DFT results

compound  space group  system  measured  functional  remark  result
BaMg$_{2}$AuZn  I4mm, No. 107  (100) face, 6.7 Å thick film  -  DFT (PBEsol)  -  work function 3.22 eV
stannite Cu$_{2}$ZnGeTe$_{4}$  -  Sn$_{\mathrm{Ge}}$, 1 out of 4  -  r2SCAN+rVV10  -  calculated energy separation between the highest filled and lowest empty states 0.000 eV
ordered Ba$_{0.5}$Sr$_{0.5}$PtTe  Imm2, No. 44  -  -  HSE06 hybrid DFT  -  mixing enthalpy with respect to P63/mmc BaPtTe and P63/mmc SrPtTe 8.532 meV atom⁻¹
Ga5AlAs3Sb3  P3m1  neutral Al-on-Sb antisite (next to 1 Al and 3 Ga), 48-atom cell  -  r2SCAN meta-GGA  -  mean radial displacement of the defect's first coordination shell (positive outward) -0.096 Å; displacement d$_{max}$ of the most displaced host atom 0.137 Å
ordered Ga$_{0.875}$Al$_{0.125}$Te$_{0.5}$Se$_{0.5}$  P3m1, No. 156  Va$_{\mathrm{Ga}}$[0] (site 6 of 7), 48-atom host supercell  -  HSE06+D3(BJ)  doubtful: a label or description may not fit the structure that was computed  calculated widest gap in the density of states around E$_{F}$ 0.419 eV; calculated energy separation between the highest filled and lowest empty states 0.000 eV
RaMnTeO$_{6}$  P312, No. 149  Ar$_{\mathrm{i}}$[0], 27-atom host supercell  -  r2SCAN meta-GGA  -  displacement d$_{max}$ of the most displaced host atom 0.238 Å
CrAl  P4/nmm  neutral Cr vacancy, 32-atom cell  -  DFT-LDA  -  net magnetic moment of the simulation cell (spin only) 0.000 μ_B; maximum spin magnetic moment on a single atom 0.000 μ_B
Ir$_{3}$CoCu$_{2}$Al$_{6}$  Pmm2, No. 25  -  -  DFT (PBEsol)  -  electronic DOS in a window of about ±0.4 eV centered on the Fermi energy 0.379 states/eV per atom; spin polarization near the Fermi level -3.22 %; maximum spin magnetic moment on a single atom 0.356 μ_B
Ba$_{5}$Ca  Amm2, No. 38  -  -  MACE-MPA-0 (machine-learned potential)  -  atomic volume 59.6 Å³ per atom
ScTiCo$_{2}$  P4/mmm, No. 123  Y$_{\mathrm{Sc}}$, 1 out of 8  -  r2SCAN meta-GGA  doubtful  ΔE$_{sub}$ 0.89 eV
IrCuO$_{4}$  I4$_{1}$md, No. 109  (110) face, 4.4 Å thick film  -  DFT-LDA  -  work function 7.25 eV
CaAu$_{10}$Cu$_{2}$  P$\bar{1}$, No. 2  Va$_{\mathrm{Cu}}$[0], pure-element reservoirs, 26-atom supercell  -  HSE06 hybrid DFT  doubtful: it includes the strain energy of another functional's geometry  E$_{form}$ 0.87 eV
Ba$_{2}$Mg$_{17}$  R$\bar{3}$m, No. 166  Va$_{\mathrm{Mg}}$[0] (10-fold site), 38-atom supercell, Ba-rich conditions  -  mBEEF  doubtful: it includes the strain energy of another functional's geometry  E$_{form}$ 0.93 eV
La$_{2}$Pd$_{6}$Zn  P$\bar{3}$m1, No. 164  (10$\bar{1}$0) face, 9.9 Å thick film  -  DFT (PBEsol)  -  surface energy σ 1.48 J/m^2
TlTaF$_{6}$  R$\bar{3}$m, No. 166  F$_{\mathrm{i}}$[0], 24-atom host supercell  -  r2SCAN meta-GGA  -  net magnetic moment of the simulation cell (spin only) 1 μ_B; maximum spin magnetic moment on a single atom 0.495 μ_B
ordered In$_{0.6}$Ga$_{0.4}$As$_{0.2}$Sb$_{0.8}$  Cm, No. 8  (010) face, 4.4 Å thick film  -  PBEsol+D3(BJ)  doubtful: it includes the strain energy of another functional's geometry  surface energy σ 0.65 J/m^2
CaAlB3O7  Cmme  neutral O vacancy (site 2 of 3), 48-atom cell, from the pure elements  -  HSE06 hybrid DFT  -  E$_{form}$ 6.68 eV
K$_{2}$PuCl$_{6}$  C2/m, No. 12  S$_{\mathrm{Cl}}$ (2-fold site), 1 out of 24  -  LDA+U  doubtful  net magnetic moment of the simulation cell (spin only) 15 μ_B; maximum spin magnetic moment on a single atom 3.995 μ_B
Cu2ZnSnSe4  I-42m  Si substituting for Cu, 25% Si  undoped Cu2ZnSnSe4 (kesterite): band gap 1.0 eV (direct)  DFT (PBEsol)  -  calculated energy separation between the highest filled and lowest empty states 0.000 eV; calculated widest gap in the density of states around E$_{F}$ 0.392 eV
Ca$_{2}$Mg$_{3}$Ir  P6$_{3}$/mmc, No. 194  Zr$_{\mathrm{Ca}}$, 1 out of 12  -  HSE06 hybrid DFT  -  electronic DOS in a window of about ±0.4 eV centered on the Fermi energy 0.495 states/eV per atom
NbNi$_{2}$  Fd$\bar{3}$m, No. 227  Al$_{\mathrm{Ni}}$, 1 out of 16  -  PBEsol+DMFT  -  largest persistent d-electron local moment in the paramagnet 0.314 μ_B; maximum instantaneous local moment of a d shell 1.782 μ_B
CaCu$_{2}$As$_{2}$  P4/nmm, No. 129  (100) face, 4.1 Å thick film  -  HSEsol  -  calculated bandgap energy 0.00 eV
cubic ReO$_{3}$  Pm$\bar{3}$m, No. 221  N$_{\mathrm{O}}$, 2.08% N doping  -  SOGGA  -  electronic DOS in a window of about ±0.4 eV centered on the Fermi energy 0.213 states/eV per atom
RbK2SnSb3  Cm  -  -  HISS+SOC  doubtful: the gap is so narrow that the bands may be inverted  directionally averaged hole effective mass (harmonic mean) 0.262 m_0
PdIn$_{2}$  Fddd, No. 70  (010) face, 12.3 Å thick film  -  vdW-DF-cx  -  work function 3.90 eV
Ca$_{2}$MgZn$_{4}$Ge$_{3}$  P$\bar{4}$m2, No. 115  -  -  DFT (PBEsol)  -  electronic DOS in a window of about ±0.4 eV centered on the Fermi energy 0.223 states/eV per atom
Mg$_{4}$La$_{2}$NiAu  Amm2, No. 38  Va$_{\mathrm{Mg}}$[0] (next to 1 Au, 5 La, 4 Mg and 2 Ni), pure-element reservoirs, 32-atom supercell  -  DFT (PBEsol)  -  E$_{form}$ 1.67 eV
LaTi$_{2}$Rh$_{2}$  I4/mmm, No. 139  -  -  r2SCAN meta-GGA  -  electronic DOS in a window of about ±0.4 eV centered on the Fermi energy 0.885 states/eV per atom
Y$_{3}$Te$_{2}$Se  I4/mmm, No. 139  (110) face, 8.9 Å thick film  -  r2SCAN meta-GGA  -  mean distance to the closest neighbouring atom 2.861 Å; geometric slab thickness excluding atomic radii 6.580 Å; smallest interatomic separation 2.699 Å
ordered W$_{0.25}$Mo$_{0.75}$  Pm$\bar{3}$n, No. 223  Va$_{\mathrm{Mo}}$[0], 32-atom host supercell  -  r2SCAN meta-GGA  -  electronic DOS in a window of about ±0.4 eV centered on the Fermi energy 0.621 states/eV per atom
Ti$_{3}$MnCo$_{4}$  Im$\bar{3}$m, No. 229  -  -  PET-OMat-S (machine-learned potential)  -  transverse wave speed c$_{T}$ in a polycrystalline solid 3.260 km s⁻¹; Debye temperature from elastic constants 461.6 K
BaNi$_{4}$Ga$_{6}$  P$\bar{6}$m2, No. 187  Va$_{\mathrm{Ga}}$[0] (11-fold site), pure-element reservoirs, 33-atom supercell  -  r2SCAN meta-GGA  -  E$_{form}$ 2.15 eV